At the HSE06 level, an As atom (bonded to 3 As at 2.47 to 2.49 Å; 0.1 Å from the defect's centre; 8.4 Å into the In0.5Ga0.5As from the interface) at a Ga vacancy (charge +1; 8.4 Å into the In0.5Ga0.5As from the interface) in a stack of Al2O3 on As-terminated In0.5Ga0.5As(001) (remark: one small model of the interface; the alloy is an ordered stand-in; atoms move off their sites) shows a ground-state intrinsic atomic orbital charge q_IAO of As of 0.13 e.